Task: estimate the transition-state theory on r²SCAN+rVV10 result for the reaction O-H* + MoOCl4 → O-MoOCl3* + HCl on OH-functionalized 4H-SiC(0001) with one group on each top-layer Si atom (0.98 nm² cell, gas at 10 Pa) (remark: this method missed its lab check on sticking probabilities; a higher saddle may lie on the way; an electron probably moves on adsorption; on the hexagonally stacked one of this polytype's two terraces).
Answer: log10 of the net rate per site in s⁻¹ at 150 °C, for this reaction in the absence of competing ones -8.0, log10 of the net rate per site in s⁻¹ at 250 °C, for this reaction in the absence of competing ones -6.8, log10 of the net rate per site in s⁻¹ at 350 °C, for this reaction in the absence of competing ones -5.9 and log10 of the net rate per site in s⁻¹ at 450 °C, for this reaction in the absence of competing ones -5.3

Q: What does a mean-field microkinetic model on r²SCAN+rVV10//rev-vdW-DF2 (worse than guessing on published processes) give for thermal ALD of Ru on Ru(0001) using Ru(MeCp)2 followed by O2 (doses: 10 Pa for 2 s then 100 Pa for 10 s, with 5 s purges) (remark: this model missed its lab check; the model has no sink for the precursor's carbon, so any that stays limits growth; no sign that the precursor is stable)?
A: The upper edge of the ALD window within the scanned range of 50 to 400 °C is 400 °C.

Task: estimate the PBEsol + transition-state theory with r²SCAN vibrations result for substitutional Pd on the Si sublattice paired with a single Si vacancy in palladium monosilicide (PdSi) [#62] (remark: the same calculation in r2SCAN missed its lab check on diffusion in compounds; a lower path may exist).
Answer: base-10 logarithm of the c-axis defect diffusivity in cm²/s at 300 °C -12.3

Q: What does HSE06 on r²SCAN geometries give for an In atom (bonded to 5 O; to 6 O without the defect; 2.47 Å from the defect) at an O vacancy holding two H (charge +2; as one H on metal and a hydroxyl; the missing O was bonded to 2 In, 1 Ga and 1 Zn; nearest metals Ga at 1.9 Å, Zn at 2.1 Å, In at 2.3 Å, In at 2.5 Å and Zn at 3.3 Å) in amorphous InGaZnO4 cooled from the melt at 3 K/ps (remark: such values missed their lab check, which had only other elements; a learned potential made the glass)?
A: The ¹¹⁵In quadrupole coupling C_Q (eQV_zz/h) is -273 MHz.

Task: estimate the B2GP-PLYP-D3(BJ)//ωB97X-D3(BJ) result for the gas-phase dissociation In(tBu)2 → In(tBu) + tBu (remark: not checked against measurements).
Answer: dissociation energy at 0 K 0.68 eV

Q: What does r²SCAN+rVV10 give for the reaction Si3H8(g) + H* → Si2H5* + SiH4(g) (exchange with a surface group; the molecule's Si atom gives one of its own H atoms to the leaving group, and takes the surface's) at a surface Si atom on H-terminated Si(111) (1.15 nm² cell)?
A: The ΔZPE of adsorption prior to reaction is 0.01 eV and the ΔZPE (separated reactants → separated products) is -0.01 eV.

Q: What does r²SCAN-D4//PBE0-D3(BJ) give for the gas-phase reaction Te(iPr)2 + HF → Te(iPr)F + C3H8 (remark: not checked against measurements; the barrier from the reactants' complex may be much higher)?
A: The apparent enthalpy barrier of the single step at 298 K, relative to infinitely separated reactants is 183.7 kJ mol⁻¹.

Task: estimate the r2SCAN meta-GGA result for R3m InGaZnO4 with Zr substituted for 6.25% of the In atoms (7.7×10²⁰ cm⁻³) (crystal with Ga and Zn in separate layers, periodic array of neutral dopants, at the undoped r2SCAN lattice, no spin-orbit coupling) (remark: not checked against measurements).
Answer: VBM shift upon doping, with host-core alignment -0.002 eV, Bloch spectral weight of the VB edge 98 %, Zr contribution to the valence band maximum 0.0 %, dopant-induced CB edge shift (host-core reference) 0.037 eV, unfolded spectral weight of the conduction band minimum 98 % and Zr share of the CB edge 0.4 %